DFT results

crystal & space group & case & functional & remark & result \\
\hline
InO & I4/mmm & - & r2SCAN + spin-orbit coupling & - & σaa/τ at zero doping and T = 600 K 8.4e-05 ×10¹⁸ per Ω m s; σaa/τ at zero doping and T = 900 K 0.0050 ×10¹⁸ per Ω m s; undoped electrical conductivity over relaxation time along the c axis at 600 K 0.00038 ×10¹⁸ per Ω m s; undoped electrical conductivity over relaxation time along the c axis at 900 K 0.021 ×10¹⁸ per Ω m s \\
Ca5SnS6 & C2/m & at 600 K & DFT-r2SCAN & - & grain-interior phonon thermal conductivity parallel to a at 100 nm grain size 2.0 W/mK; grain-interior phonon thermal conductivity parallel to b at 100 nm grain size 1.9 W/mK; lattice thermal conductivity along the c axis within a single 100 nm grain 2.0 W/mK \\
AuGaS2 & R-3m & - & DFT-r2SCAN & - & vibrational Helmholtz free energy at 50 K 36 meV atom⁻¹; vibrational Helmholtz free energy at 100 K 31 meV atom⁻¹; vibrational Helmholtz free energy at 200 K 11 meV atom⁻¹; vibrational Helmholtz free energy at 298 K -19 meV atom⁻¹; vibrational Helmholtz free energy at 600 K -152 meV atom⁻¹; vibrational Helmholtz free energy at 1000 K -388 meV atom⁻¹ \\
KCr3Se3 & P63/m & at 600 K & DFT-r2SCAN & - & κ_lat (a axis) 0.28 W/mK; b-axis lattice thermal conductivity 0.28 W/mK; lattice part of the thermal conductivity along c 2.4 W/mK \\
Y2Si3O3N4 melilite & - & - & DFT-r2SCAN & signs depend on the cell's orientation & d14 coefficient 4.8 pC/N; d36 coefficient 0.8 pC/N \\
MgCdSeS & P3m1 & electrons & r2SCAN + spin-orbit coupling & - & Seebeck coefficient (1e+18 cm⁻³ doping, 300 K) -280 μV/K; Seebeck coefficient (1e+19 cm⁻³ doping, 300 K) -111 μV/K; Seebeck coefficient (1e+20 cm⁻³ doping, 300 K) -29 μV/K \\
La3Ge3Cl2 & C2/m & - & r2SCAN + spin-orbit coupling & The undoped crystal's own electrons and holes change the coefficient by 10 μV/K or more up to 10²¹ per cm³ at 300 K, up to 10²¹ at 600 K and up to 10²¹ at 900 K, and the second set's often at heavier doping and lower temperature too. Those values, of which some even have their sign reversed, hang on the overlap, and on giving electrons and holes the same relaxation time. r2SCAN can close a real gap. HSE06 gives these bands no gap & undoped electrical conductivity over relaxation time at 300 K 69 ×10¹⁸ per Ω m s; undoped electrical conductivity over relaxation time at 600 K 68 ×10¹⁸ per Ω m s; undoped electrical conductivity over relaxation time at 900 K 67 ×10¹⁸ per Ω m s \\
strontium hafnium nitride SrHfN2 & P4/nmm & - & DFT-r2SCAN & - & maximum phonon frequency 791 cm⁻¹; highest longitudinal-optic mode frequency at the Brillouin zone centre 775 cm⁻¹; centroid of the phonon DOS 302 cm⁻¹; Debye temperature θD from the average phonon frequency 580 K; largest gap in the vibrational density of states (VDOS) 0 cm⁻¹; zero-point energy 56.2 meV atom⁻¹ \\